| compound | space group | functional | theoretical E_g [eV] |
|---|---|---|---|
| CeZrPd4Si4 | P4/mmm | DFT-r2SCAN | 0.00 |
| Hf3Si | P42/n | DFT-r2SCAN | 0.00 |